Simulation summary

Platinum on the silicon site in 3C-silicon carbide (energetically preferred configuration in each charge state) was studied in DD-r²SCAN (remark: the spin is unsure; not checked against measurements), where its charge-state -1 relaxation volume, Fermi level pinned to the valence band edge equals 7.7 Å³, its relaxation volume for q = -1, E$_F$ at the CBM equals 8.0 Å³, its strain derivative of the defect formation energy, dE_f/dε, for biaxial tension in the (001) plane, q = -1, E$_F$ at the VBM equals -152 meV/% and its formation energy strain slope, uniaxial tension ∥ [110], q = -1, E$_F$ − E$_{VBM}$ = 0 equals -80 meV/%.
Within LAK on r²SCAN geometries, an H atom (neighbours Zn at 1.70 Å (which has 4 O), Zn at 1.82 Å (5 O); nearest O at 2.56 and 2.63 Å) at interstitial H (charge -1; as H on metal; nearest metals Zn at 1.7 Å, Zn at 1.8 Å, Ga at 3.1 Å, Zn at 3.1 Å and Ga at 3.2 Å) in a-In–Ga–Zn–O with cation ratio In:Ga:Zn = 3:2:1 (remark: such values missed their lab check, which had only other elements; a learned potential made the glass; usually not the lowest form at this charge) is found to have a ²H quadrupolar coupling constant (C_Q) of 0.060 MHz and a quadrupole asymmetry parameter η of 0.13.
a Ge dangling bond (backed by three O) with B in place of the Ge near the interface of GeO2 on Ge(001) (within non-crystalline GeO$_2$, 3.6 Å from interface no. 2) was studied in HSE06 hybrid DFT (remark: one site in one model), where its net spin magnetic moment in charge state 0 equals 0.00 Bohr magnetons, its nearest-neighbour distance of the B atom (B–O), q = 0 equals 1.353 Å and its IAO charge on the boron atom (q = 0) equals 0.70 e.
Within optB88-vdW//rev-vdW-DF2, the reaction Ir(acac)(CO)2* → Ir(acac)(CO)* + CO* on Ir(111) precovered with 3.7 NH per nm² (1.61 nm² cell, acac: acetylacetonate) (remark: the same calculation in rev-vdW-DF2 missed its lab check on clean surfaces' barriers; the layer has a lower arrangement that the search missed; the search may have missed a lower arrangement of the layer) is found to have a forward activation barrier from the adsorbed reactant of 0.66 eV, an E$_{TS}$ − E(gas-phase reactant) of -2.01 eV and a ΔE$_{TS}$ relative to the clean surface (gas-phase reference for both) of 0.54 eV.
Zr on Si's site next to Zr on Si's site in alpha-quartz SiO2 (space group P3221) (charge +1, spin 1/2, about C1 symmetry, nucleus: Zr with 4 O at 1.91 to 2.10 Å, part of the defect, 2.1 Å from the atom with the most spin) was studied in DD-PBE0 on HSE06 geometries (remark: the isotropic part lacks core polarization), where its Zr-91 spin-dipolar hyperfine constant A$_{dip}$ (A∥ = A$_{iso}$ + 2A_dip) equals -4.30 MHz.
Within HSE06 ΔSCF, a Hf atom (bonded to 6 O at 2.08 to 2.19 Å; 2.2 Å from the defect's centre; 3.5 Å into the orthorhombic Hf0.5Zr0.5O2 from the interface) at an O vacancy (charge +1; spin moment 1 μB; 4.5 Å into the orthorhombic Hf0.5Zr0.5O2 from the interface) in a stack of orthorhombic Hf$_{0.5}$Zr$_{0.5}$O$_2$(100) film on an amorphous SiO$_2$ substrate (remark: atoms' shifts narrowly missed their lab check; one small model of the interface; the alloy is an ordered stand-in; the mean of any spin-split line; the frozen core made Hf's shifts 21% too large in test molecules) is found to have a Hf 4f core-level binding energy shift, referenced to the mean line inside orthorhombic Hf$_{0.5}$Zr$_{0.5}$O$_2$ without the defect of -0.01 eV.
a Ga dangling bond back-bonded to three N atoms near the interface of Si$_3$N$_4$ on the polar faces of GaN (0.6 Å into the GaN from interface 1, the Ga face, (0001), of GaN against Si3N4, total charge 0, reaction: Ga• + HF → Ga-F + H) was studied in HSE06 hybrid DFT (remark: one path at one site in one model; an end point may not be fully relaxed; not checked against measurements), where its reaction energy at infinite separation of reactants and products equals 0.35 eV.
Na migration by the interstitial mechanism in zinc-blende ZnS (space group F-43m) (path: the lowest for long-range travel, charge +1) was studied in r2SCAN meta-GGA (remark: not checked against measurements), where its diffusion energy barrier equals 0.98 eV, its volume of migration, defined as +∂E$_m$/∂p equals 8.1 Å³, its biaxial strain sensitivity of the activation energy for migration, (001) plane, tension positive, signed minimum over orientations equals -50 meV/%, its rate of change of the diffusion barrier with equibiaxial tensile strain in the (001) plane, highest value over orientations equals -20 meV/%, its minimum strain derivative of the migration barrier over orientations, uniaxial stress along [110] (tensile strain positive) equals -67 meV/% and its maximum strain derivative of the migration barrier over orientations, uniaxial stress along [110] (tensile strain positive) equals 20 meV/%.